Within PBEsol on HSE06 geometries, a defect pair of carbon replacing oxygen and lithium at an interstitial site in low quartz (silicon dioxide) (charge 0, spin 1/2, about C1 symmetry, nucleus: Li with 4 O at 1.74 to 2.16 Å, part of the defect, 4.69 Å from the atom with the most spin) is found to have an isotropic ⁷Li hyperfine coupling a of 0.00 MHz, an axial ⁷Li hyperfine coupling b (A∥ = a + 2b) of 0.26 MHz, a quadrupole coupling eQVzz/h of ⁷Li of 0.29 MHz and a net spin on the atom (in its Voronoi cell) of 0.000 electrons.
Within HSE06 hybrid DFT, interstitial hydrogen in low-density amorphous InGaZnO4 (5.53 g/cm³) (4-site mean, nearest metal neighbours of the hydroxyl O: 2 In, 1 Zn) (remark: a learned potential made the glass; not checked against measurements) is found to have a lowest single-hop barrier (charge +1, the proton moves to another O) of 0.86 eV.
Within HSE06 hybrid DFT, diffusion of calcium-site tin via calcium vacancies in cubic calcium fluoride (path: the lowest for long-range travel, charge 0) (remark: a rival form or path lies close; not checked against measurements) is found to have a migration volume (positive if pressure raises the barrier) of 18.7 Å³, a slope of the migration barrier with tensile biaxial strain in the (001) plane (minimum over orientations) of -191 meV/%, a slope of the migration barrier with tensile biaxial strain in the (001) plane (maximum over orientations) of -68 meV/%, a slope of the migration barrier with tensile strain under uniaxial stress along [110] (minimum over orientations) of -99 meV/% and a slope of the migration barrier with tensile strain under uniaxial stress along [110] (maximum over orientations) of 63 meV/%.
A substrate-free layer, 1.1 nm thick, parallel to the (111) plane of OsSi (osmium monosilicide) in No. 221 (13 atomic planes thick, silicon outermost on each side) was studied in RPBE on rescaled r2SCAN geometries (remark: this method missed its lab check on elements' work functions), where its work function equals 5.02 eV.
Within HSE06 on r2SCAN geometries, GaN (P63mc) at a doping level of 1.2×10²¹ cm⁻³ (2.78% substitution of Ga by B) (neutral dopants arranged periodically, fixed undoped r2SCAN cell, without spin-orbit interaction) (remark: not checked against measurements) is found to have a shift of the valence band edge on doping (aligned at the host's cores) of 0.026 eV, a spectral weight kept by the valence band edge of 96 %, a share of the valence band edge on B of 0.1 %, a shift of the conduction band edge on doping (aligned at the host's cores) of -0.035 eV, a spectral weight kept by the conduction band edge of 98 % and a share of the conduction band edge on B of 0.9 %.
AlH(EtCp) adsorbed on Al-terminated Ni2Al3(10-11) was studied in optB88-vdW//rev-vdW-DF2 (remark: the same calculation in rev-vdW-DF2 missed its lab check), where its formation energy (against Al(s), CH4(g) and H2(g)) equals 5.57 eV.
Co diffusion along the coincidence interface of Cu(111) with C-terminated 3C-SiC(-1-1-1) (13:9 supercell match, relative rotation 13.9°, with the strain (-1.4% and -1.4%) applied to SiC) was studied in r2SCAN meta-GGA (remark: this method missed its lab check; an idealized interface), where its migration barrier of the pair of substitutional Co and a vacancy on Cu sites (along [-101]) equals 0.77 eV and its migration barrier of the pair of substitutional Co and a vacancy on Cu sites (along [1-21]) equals 0.77 eV.
Within DD-RSH-CAM, Ir on Hf's site in 1T-HfS2 in P-3m1 (remark: spin-orbit coupling matters here, and is left out; less sure for a partly filled d or f shell) is found to have a transition level above valence band (0/-1) of 0.26 eV and a transition level below conduction band (0/-1) of 1.81 eV.
PH2 adsorbate on NiAl(100), Al-terminated was studied in rev-vdW-DF2, where its shortest bond from adsorbate P to surface Al equals 2.42 Å and its P-H bond length within the adsorbate equals 1.43 Å.
Within LAK on r2SCAN geometries, an O atom (bonded to 3 In and 1 Zn; 3.17 Å from the defect) at an O vacancy holding one H (charge +1; as H on metal; the missing O was bonded to 3 In; nearest metals In at 2.0 Å, In at 2.3 Å, In at 2.4 Å, In at 3.1 Å and In at 3.2 Å) in amorphous InZnO_x (In/Zn = 2/1) (remark: such values missed their lab check; a learned potential made the glass; the structure isn't a minimum in HSE06) is found to have a quadrupole coupling C_Q of ¹⁷O of -2.06 MHz.
Within r2SCAN meta-GGA, a defect pair of beryllium replacing gallium and germanium replacing gallium in β-gallium(III) oxide (net charge +1, gallium site of coordination number 4, defect symmetry C1) is found to have a mean distance from Be to 2 O neighbours (for the defect's Be) of 1.636 Å and a net spin moment of 1 μB.
Within DLPNO-CCSD(T)/CBS//B3LYP-D4 plus ωB97M-V/SMD solvation, the aqueous cleavage of the Si-O bond of Si(OH)2F-OSiH3 (a cluster model of SiO2) by HF (2 further explicit waters, etchant at 1 mol/L, associative path) (remark: this method missed its lab check) is found to have a Gibbs energy of the product complex relative to the separated reactants (25 °C) of 13.6 kJ/mol.
Within r2SCAN meta-GGA, cleavage on the (11-20) plane of Zn in P63/mmc (cut between atomic planes 1.30 Å apart) is found to have a traction (at a rigid opening of 1.05 Å) of 12.8 GPa, a traction (at a rigid opening of 1.4 Å) of 9.04 GPa, a traction (at a rigid opening of 1.9 Å) of 5.35 GPa, a traction (at a rigid opening of 2.6 Å) of 2.64 GPa and a traction (at a rigid opening of 3.6 Å) of 0.76 GPa.
Within PBEsol on r2SCAN geometries, ruthenium interstitial in amorphous CaMgSi2O6 (+2 charge state, Fermi level at the middle of the gap, averaged over supercells using the most stable site in each) (remark: not checked against measurements; a learned potential made the glass) is found to have a solution energy (against bulk Ru) of 3.56 eV and a solution energy (against a free Ru atom) of -4.21 eV.
The reaction P-O + CH3OH → P-OCH3 + H-O of one molecule with one P-O bond in borophosphosilicate glass (BPSG) with 3 B and 2 P atoms per 14 Si atoms (Si28B6P4O75 cell) (for cleavage of an individual 1.58 Å P–O bond chosen for a low-lying transition state, target P bearing 4 O, departing O shared by 1 P and 1 Si, bridging angle 137°) was studied in r2SCAN+rVV10 (remark: the glass is a bond-switching model; other bonds change too; the highest of 2 saddles; the H passes by way of another atom; rough, as the saddle's unstable mode wasn't resolved; a higher saddle may lie on the way), where its zero-point correction to the transition-state energy (relative to the free gas and the empty glass) equals 0.05 eV.
the aqueous cleavage of the Si-O bond of Si(OH)3-OSiH3 (a cluster model of SiO2) by OH⁻ (6 further explicit waters, etchant at 1 mol/L, associative path) was studied in ωB97M-V/SMD//B3LYP-D4 (remark: this method missed its lab check), where its electronic energy of the reactant complex relative to the separated reactants equals -89.9 kJ/mol, its electronic energy of the first transition state relative to the separated reactants (Si-O forms and H transfer) equals -39.7 kJ/mol, its electronic energy of the intermediate relative to the separated reactants (adduct) equals -82.9 kJ/mol, its electronic energy of the second transition state relative to the separated reactants (Si-O breaks) equals -52.0 kJ/mol and its electronic energy of the product complex relative to the separated reactants equals -92.9 kJ/mol.
Within HISS, nitrogen replacing oxygen in o-hafnia in No. 29 (oxygen site having 3 hafnium neighbours, mean distance 2.10 Å, excess of spin-up over spin-down worth 0 μB at charge +3 and 1 μB at charge +2) (remark: it has rearranged away from the named sites; a lower electronic state was found; the carrier changes its orbital on the way; one vibration describes it poorly; from an extrapolated curve; such barriers missed their lab check, and real ones can be far lower) is found to have a classical capture barrier from the configuration-coordinate curves (electron capture at charge +3) of 0.00 eV.
Within r2SCAN on HSE06 geometries, a defect pair of strontium replacing hafnium and yttrium replacing hafnium in HfZrO4 (HZO) in No. 7 (polar orthorhombic phase, Hf and Zr in alternate (001) planes, charge 0, spin 1/2, about C1 symmetry, nucleus: Zr with 7 O at 2.08 to 2.30 Å, 2.11 Å from the atom with the most spin) (remark: a lower, rearranged state exists; the isotropic part lacks core polarization; in a test radical the isotropic part was over 25% off the all-electron value) is found to have an axial ⁹¹Zr hyperfine coupling b (A∥ = a + 2b) of 0.34 MHz.
gaseous SeI3 (name: selenium triiodide) was studied in binary-encounter-Bethe (BEB) theory on G0W0 levels//ωB97X-D3(BJ) (remark: not checked against measurements), where its total electron-impact ionization cross section at 10 eV equals 0.549 Å², its total electron-impact ionization cross section at 12 eV equals 3.14 Å², its total electron-impact ionization cross section at 15 eV equals 7.44 Å², its total electron-impact ionization cross section at 20 eV equals 12.9 Å², its total electron-impact ionization cross section at 30 eV equals 18.9 Å² and its total electron-impact ionization cross section at 50 eV equals 21.8 Å².
An O atom (bonded to 1 Ga and 3 Zn; 3.60 Å from the defect) at an O vacancy holding one H (charge -1; as H on metal; the missing O was bonded to 4 Zn; nearest metals Zn at 1.6 Å, Zn at 1.8 Å, Zn at 2.1 Å, Zn at 2.3 Å and Zn at 3.1 Å) in amorphous GaZnO_x (Ga/Zn = 1/5) was studied in LAK on r2SCAN geometries (remark: such values missed their lab check; a learned potential made the glass; it may ionize in a larger cell; metals trap two of the electrons, and in HSE06 such forms are almost never as stable as charge +1), where its quadrupole coupling C_Q of ¹⁷O equals 3.46 MHz.
the breaking of the Si-N bond of the SiN_x model cluster Si(NHSiH3)(OH)2-NHSiH3 by the HF/H3O⁺ pair in water (with 3 extra water molecules treated explicitly, 1 mol L⁻¹ preassembled etchant, via an associative pathway) was studied in PBE0-D3(BJ)/SMD//B3LYP-D4 (remark: this method missed its lab check), where its Gibbs energy of the second intermediate relative to the separated reactants (adduct, 25 °C) equals -15.5 kJ/mol, its Gibbs energy of the second transition state relative to the separated reactants (H transfer, 25 °C) equals -12.0 kJ/mol and its Gibbs energy of the third intermediate relative to the separated reactants (adduct, 25 °C) equals -37.2 kJ/mol.
O migration by the interstitial mechanism in Nb2N in P-31m (in the fastest direction, within the (001) plane, under 1 bar of O2, as if the solution stayed dilute and no compound formed) was studied in PBEsol + harmonic transition-state theory on rescaled r2SCAN geometries and vibrations (remark: not checked against measurements; beyond the dilute limit, so only a formal value), where its log10 of the permeability in atoms/(m s) (100 °C) equals 27.1, its log10 of the permeability in atoms/(m s) (400 °C) equals 22.9 and its log10 of the permeability in atoms/(m s) (800 °C) equals 20.9.
Within ωB97X-D3(BJ), the gas-phase ligand-exchange reaction RuH(O)F3 + BH3 → RuH2(O)F2 + BH2F (remark: a species has a lower, rearranged form) is found to have a reaction entropy at 298 K and 1 bar of 17.4 J/(mol K) and a zero-point contribution to the reaction enthalpy of 3.2 kJ/mol.
Within RPBE on r2SCAN geometries, Ga substituted at the Ta position in non-crystalline Ta75Si25 (unweighted average over sites) (remark: not checked against measurements; a learned potential made the glass; only 2 sites gave a value; sites were chosen for an easy hop of the host's atom) is found to have a binding energy to a neighbouring Ta vacancy (positive if they attract) of -0.06 eV.